According to DFT-r2SCAN, monoclinic La3Au5Si2 (C2/m) (no spin) has a volume of 23.2 Å³ per atom. At the r2SCAN+rVV10 level, triclinic V3PdSb3 (P1) shows a ΔH_f of -0.27 eV per atom. At the r2SCAN+rVV10 level, Zn2CrS4 (Fd-3m) shows a computed VBM–CBM gap of 0.00 eV. At the DFT-r2SCAN level, Li2CrTi3N6 (Pm) shows a net magnetization of 0.00 μB/atom.